First-principles data

[r²SCAN] CoNiGa2 (P4/mmm): elastic shear modulus = 76.9 GPa, modulus of elasticity = 201 GPa, ν = 0.31, crystallographic density Dx = 8.98 g/cm³, bulk modulus = 175 GPa, Ranganathan–Ostoja-Starzewski anisotropy index = 0.95
[r²SCAN+U] CoMn4O8 (cobalt manganese oxide) (C2/m, no. 12): elastic modulus c46 = -4.3 GPa